Calculated properties

compound	symmetry	functional	lowest zone-centre optic mode frequency (negative when imaginary) [1/cm]
Zr6C2N	P-31m, #162	SevenNet-0 (machine-learned potential)	146.0
Cu2BaNb2O7	I4/mmm	MACE-MPA-0 (machine-learned potential)	-117.3
Hf5Os4Co	P4/mmm, #123	MACE-MPA-0 (machine-learned potential)	43.72
In3GaAl2As6	Cm, #8	SevenNet-l3i5 (machine-learned potential)	47.62
Sc3Pd2Ga4	P-6	PET-OMAD-S (machine-learned potential)	107.5
K4Cu2AsSb	Amm2, #38	PBEsol	58.89
CsAsCl6	R-3m	PET-MAD-S 1.6 (machine-learned potential)	23.10
K3TaSe4	I-42m, #121	PBEsol	15.94
RbTe	Pbam	PBEsol	18.15
Li2MgCdBi2	P-4m2, #115	LDA	32.83
Ta5W3	Im-3m	HSE06	122.0
Ni7AgIn4	Imm2, #44	MACE-MPA-0 (machine-learned potential)	-56.26